DFT results

| Crystal | Space group | Case | Functional | Remark | Result |
|---|---|---|---|---|---|
| diamond cubic Si | - | substitutional Se impurity, charge +1, spin 1/2, about Td symmetry, nucleus: Se with 4 Si at 2.51 to 2.54 Å, part of the defect, 2.51 Å from the atom with the most spin | r²SCAN on HSE06 geometries | the isotropic part lacks core polarization; in a test radical the isotropic part was over 25% off the all-electron value | Fermi contact hyperfine parameter a of ⁷⁷Se 1686 MHz; ⁷⁷Se anisotropic HFCC A_dip (A∥ = A_iso + 2A_dip) 0.00 MHz |
| bare TiN(100) surface | - | inhibitor layer of ethanol (bound by EtOH → C2H5O* + ½ H2), 1.78 nm² of surface per supercell | rev-vdW-DF2//r²SCAN+rVV10 | r2SCAN+rVV10 missed its lab check on layers' densities and losses | reaction energy per added molecule from 4.5 to 5.6 per nm² -1.44 eV; reaction energy per added molecule from 5.6 to 6.2 per nm² -0.78 eV; reaction energy per added molecule from 6.2 to 6.7 per nm² -1.16 eV |
| a Si dangling bond (backed by three O) with added Cl near the interface of nitrided SiO2 on Si(001) | - | 5.9 Å into the amorphous SiO2 from interface 1 | HSE06 hybrid DFT | one site in one model; the site was built around H, so may be tight; a lower structure may be missing; not checked against measurements | binding energy of Cl relative to a free Cl atom (positive if bound), charge state 0 before and after binding 3.67 eV; Eb vs. free Cl atom (EF = EV of Si, positive if bound) 3.49 eV; energy required to remove Cl as a free atom with EF at the center of the Si bandgap 3.67 eV; chlorine binding energy referenced to the free atom for a Fermi level at the silicon conduction band edge (positive when bound) 3.67 eV |
| cubic AlAs | F-43m | ISF lying in the (111) plane, hole concentration 10×10²⁰ cm⁻³ | PBEsol on r²SCAN geometries | not checked against measurements | planar fault energy 14.6 mJ/m² |
| amorphous In-Ga-Zn oxide (In:Ga:Zn = 4:2:3) | - | Ga atom (bonded to 5 O; 4.00 Å from the defect) at interstitial H (charge -1; as a hydroxyl; nearest metals Zn at 2.3 Å, Ga at 2.3 Å, Zn at 2.6 Å, Zn at 2.7 Å and In at 2.7 Å) | LAK on r²SCAN geometries | such values missed their lab check; a learned potential made the glass; metals trap two of the electrons, and in HSE06 such forms are almost never as stable as charge +1 | ⁷¹Ga C_Q 15.3 MHz |
| low-cristobalite SiO2 (101) facet terminated by single silanols at 4.9/nm² | - | N atom (in H3N2Ru; bonded to H, N and Ru; accepting an H bond from O) of the adsorbed product of the step O-Ru(C5H5)* + N2H4 → O-Ru(NHNH2)* + CpH (earlier: RuCp2 binds at O-H and loses Cp as CpH), adsorbate coverage of 0.61 per nm² | PBEsol ΔSCF on r²SCAN+rVV10 geometries | not checked against measurements; the product may have lower forms | N 1s XPS chemical shift referenced to the N atom bonded to N and 2 H in the free N2H4 molecule -0.54 eV |
| one H substituting for O in amorphous InGaZnO4 | - | site-averaged, Fermi level at the conduction band minimum (n-type limit), ½O2 and ½H2 references | HISS | a learned potential made the glass; not checked against measurements | formation energy of the defect in the +1 charge state 3.69 eV |
| gas-phase reaction ZrPhCl3 → ZrCl3 + Ph | - | - | ωB97M-V//PBE0-D3(BJ) in PySCF | not checked against measurements | bond dissociation enthalpy, ΔH_298 331.5 kJ mol⁻¹ |
| abstraction Ga(CH3)3(g) + OH(g) → Ga(CH2)(CH3)2(g) + H2O(g) | - | - | transition-state theory with Eckart tunneling on PBE0-D3(BJ)//ωB97X-D3(BJ) | in ωB97M-V at 300 °C it's limited by collisions, so only an upper bound; overstated, as the saddle lies below the reactants | log10 rate constant (cm3 molecule-1 s-1, 100 °C, high-P limit) -9.2; log10 rate constant (cm3 molecule-1 s-1, 200 °C, high-P limit) -9.2; log10 rate constant (cm3 molecule-1 s-1, 300 °C, high-P limit) -9.2; log10 rate constant (cm3 molecule-1 s-1, 400 °C, high-P limit) -9.2 |
| O-vacancy defect near the Al2O3–4H-SiC(0001) interface | - | 1.8 Å into the amorphous Al2O3 from interface 2, the C face, (000-1), of 4H-SiC against Al2O3, at a site bonded to 3 Al, Fermi level at the VBM of 4H-SiC, against O2 molecules | HSE06 hybrid DFT | one site in one model; not checked against measurements | formation energy, charge state +1 4.91 eV; formation energy, charge state 0 6.09 eV; formation energy, charge state -1 8.51 eV |
| amorphous In-Ga-Zn oxide (In:Ga:Zn = 1:2:1) | - | In atom (bonded to 5 O; 2.72 Å from the defect) at an O vacancy (charge +2; the missing O was bonded to 3 In; nearest metals In at 2.3 Å, In at 2.5 Å, In at 2.7 Å, Ga at 3.3 Å and Ga at 3.9 Å) | LAK on r²SCAN geometries | such values missed their lab check, which had only other elements; a learned potential made the glass | indium-115 quadrupolar coupling C_Q -272 MHz |
| gas-phase reaction CH3N(CH3)CHCHN(CH3)CH3 → 2 CH3N(CH)CH3 | - | - | rev-vdW-DF2//PBE0-D3(BJ) | not checked against measurements | ΔHr(T = 298 K) 366.0 kJ mol⁻¹ |
| bare Pt(111) slab | - | one impact of a neutral 6.8 eV Xe atom, projectile launched 45° from the normal, aimed to miss one top-layer platinum atom by 1.69 Å and another by 0.41 Å, 0 K substrate, taken when the projectile feels the strongest force | r²SCAN molecular dynamics | one trajectory, not a mean | net force on the projectile 9.5 eV/Å; separation between the projectile and its nearest Pt neighbour 2.21 angstrom; projectile position along the inward surface normal, with the highest host atom as zero -2.10 angstrom; instantaneous projectile kinetic energy 4.36 eV |
| gaseous AgCl | - | name: silver monochloride | r²SCAN-D4//ωB97X-D3(BJ) | not checked against measurements | adiabatic ionisation potential (AIP) 9.96 eV; vertical electron affinity (VEA) 1.58 eV; AEA 1.66 eV; first VDE of the corresponding monoanion 1.80 eV |
| gas-phase reaction SiMe3(iPr) → SiHMe3 + propene | - | - | CCSD(T)//PBE0-D3(BJ) | not checked against measurements | 298 K reaction enthalpy 111.2 kJ mol⁻¹ |
| fully strained (unrelaxed in-plane) epitaxial Cu layer on V(110) | - | film thickness of 2 monolayers | r²SCAN+rVV10 | the slab's magnetism may be an artefact | electron work function 4.38 eV; shortest adlayer–V(substrate) interatomic distance, first adlayer 2.54 angstrom; q_Bader per atom (first layer) -0.28 e; layer-resolved Hirshfeld spin moment per atom of the top layer, absolute value 0.00 μB; top-layer d-band center, εd − EF -2.45 eV |
| gas-phase reaction [PbF2]2 → 2 PbF2 | - | - | r²SCAN-D4//PBE0-D3(BJ) | not checked against measurements | enthalpy of dissociation at 298 K 177.7 kJ mol⁻¹ |
| amorphous mixed oxide of indium, gallium and zinc in the atomic proportions 2:3:1 | - | O atom (bonded to 1 In and 2 Ga at 1.82 to 2.10 Å), quenched, defect-free, sample ID 2 | r²SCAN with semicore states | such values missed their lab check; a learned potential made the glass | ¹⁷O C_Q 4.97 MHz |
| gas-phase ligand-exchange reaction MoF6 + BCl3 → MoClF5 + BCl2F | - | - | PW6B95-D3(BJ)//ωB97X-D3(BJ) | not checked against measurements | enthalpy change at 298 K from the separated reactants to the singlet activated complex of step 1 of 2 63.1 kJ mol⁻¹ |
| single Cu adatom on Pt-substituted Ta(110) (Pt in 1/4 of the top layer) | - | - | RPBE | the same calculation in r2SCAN+rVV10 missed its lab check on metal adatoms; the added element's arrangement is assumed | E_ads (vs. isolated atom, negative = bound) -3.001 eV |
| hexagonal Pd2Si | P-62m | freestanding [2-1-10]-oriented nanowire, 0.58 nm in diameter,, wire stoichiometry Pd8Si4, 12 atoms in the 1D unit cell, temperature 300 K, axial current flow | r2SCAN meta-GGA | not checked against measurements; partly reconstructed from the ideal cut; gapped, so only thermal carriers conduct and the value is very unsure | ballistic conductance 1.14 G₀; G_ballistic/A 0.336 ×10¹⁵ S/m²; ballistic conductance per unit area normalised by its bulk value 0.940; (σ/τ)/(σ/τ)_bulk at equal constant τ 0.411 |
| reaction TiH(CH3)Cl2* + H* → Ti(CH3)Cl2* + H2* on Al-terminated γ-TiAl(110) | - | - | optB88-vdW//rev-vdW-DF2 | the same calculation in rev-vdW-DF2 missed its lab check; the saddle is only one stage's, and another may be higher; DFT didn't follow the whole path | energy barrier measured from the isolated adsorbed reactants 1.57 eV |
| NF3 on suspended monolayer hexagonal BN | - | intact molecule, surface coverage 0.74 nm^-2 | RPBE-D3//r²SCAN+rVV10 | not checked against measurements | adsorption energy, negative when adsorption is favourable -0.09 eV |
| p-OSG (SiCOH) with 2 CH3 per 3 Si (cell composition Si27C18O45H54) | - | reaction Si-CH3 + H2O → Si-OH + CH4 of one molecule with one Si-CH3 bond, 1.84 Å bond selected for a low-energy activated complex, first shell of 3 O and 1 C for the attacked Si, 3 H and 1 Si for the leaving C, Si–C–neighbor angles 110°, 111°, 111° | r²SCAN+rVV10 | barely checked against measurements; the glass is a bond-switching model; probably about 0.2 eV too low, to judge by coupled cluster on molecules | Ea (from the molecule's lowest state next to the bond) 1.94 eV |
| zinc-blende GaAs | F-43m | S on As's site next to Si on As's site, charge 0, Cs symmetry, local vibrational mode: the 3rd highest of 3, mainly a stretch of Ga-Si | r2SCAN meta-GGA | - | fraction of the mode's kinetic energy localized on the defect's Si atom 0.78; kinetic energy distribution (KED) fraction for one gallium atom 2.39 Å from the defect's silicon 0.14; kinetic energy distribution (KED) fraction for one gallium atom 2.37 Å from the defect's silicon 0.06; tilt of the defect Si atom's oscillation direction away from ⟨111⟩ 17 ° |
| clean α-Al2O3(0001) | - | F atom (bonded to C; F-C 1.33 Å; one of 3 alike) of intact adsorbed hexafluorobutadiene, adsorbate coverage of 0.73 per nm² | r²SCAN ΔSCF on r²SCAN+rVV10 geometries | its lab check passed, but had no case like this | F 1s core-electron binding energy (CEBE) from the adsorbate-free substrate's vacuum level on a scale anchored to one measured line 692.30 eV |
| hydroxylated monoclinic HfO2(-111) surface (2.3 terminal OH/nm², 2.3 bridging OH/nm²) | - | surface O atom (bonded to 2 H and Hf; donating an H bond to O; 0.1 Å above the adsorbate-free surface's top heavy atom) beside reacted ZrCl4 (split into Cl3Zr (on Hf and O) and Cl (on Hf)), adsorbate coverage of 0.76 per nm² | r²SCAN+rVV10 | other products may be lower | distance from O to its nearest bonded H neighbour 0.96 angstrom; longest O-H bond distance 1.00 angstrom; oxygen–hafnium bond length 2.25 angstrom; H···O hydrogen-bond length (as donor) 1.67 angstrom |
| perovskite SrTiO3 with 1 Mg and 2 Nb both substituting for Ti per 8 formula units | - | energetically preferred among sampled configurations, mechanically free, P1 structure | HSE06 on r²SCAN+rVV10 geometries | not checked against measurements; its symmetry isn't settled | calculated energy gap 3.46 eV |
| clean C54-TiSi2(001) surface | - | reaction Hf(NMe2)4 → C8H23HfN4* + H* (by C-H scission; Hf(NMe2)4 = tetrakis(dimethylamido)hafnium) at a full inhibitor layer of acetylacetone (enol) (bound by Hacac → C5H7O2* + H*; 2.6 per nm²), 1.57 nm² supercell, gas pressure 10 Pa | transition-state theory on rev-vdW-DF2//r²SCAN+rVV10 | not checked against measurements; other bonds change too; the slab has a lower form; with estimated vibrations | lg(r_net / s⁻¹) per site, competing pathways excluded, T = 150 °C -21.9; lg(r_net / s⁻¹) per site, competing pathways excluded, T = 250 °C -19.1; lg(r_net / s⁻¹) per site, competing pathways excluded, T = 350 °C -17.1 |
| bare tungsten(110) | - | reaction C7H5O* + H2O → benzaldehyde + OH* at a full inhibitor layer of benzaldehyde (bound by benzaldehyde → C7H5O* + ½ H2; 2.0 per nm²), 1.48 nm² of surface per supercell | r²SCAN+rVV10 | - | Bader atomic charge of the H atom taking part in the reaction, at the transition state 0.43 e |
| elementary step CH3OH* → CH2OH* + H* over Ru(0001) in the presence of 1.3 adsorbed PhEt molecules per nm² | - | 1.59 nm² cell, PhEt: ethylbenzene | harmonic transition-state theory on optB88-vdW//rev-vdW-DF2 | the same calculation in rev-vdW-DF2 missed its lab check on clean surfaces' barriers | log10(kf/s⁻¹) at 200 °C 4.6; log10(kf/s⁻¹) at 300 °C 5.9; log10(kf/s⁻¹) at 400 °C 6.8; log10(k_rev/s⁻¹) at 300 °C, per site at unit coverages 4.6 |
| rutile-phase TiO2 with 1 substitutional Sn on the Ti sublattice per 8-formula-unit supercell | - | stress-free, space group C2/m, the ideal rutile cell's axes a ≤ b | DFT-LDA | the same calculation in r2SCAN+rVV10 missed its lab check; undoped rutile TiO2 comes out much too soft | soft TO mode frequency for E ∥ a 34 cm-1; polar soft-mode frequency ωSM along b 34 cm-1; soft-mode frequency (E ∥ c) 93 cm-1; relative contribution of the soft mode to the lattice dielectric constant along a 0.70; soft-mode fraction of the ionic dielectric tensor component ε_ion,bb 0.70; fraction of the c-axis ionic permittivity due to the soft mode 0.53 |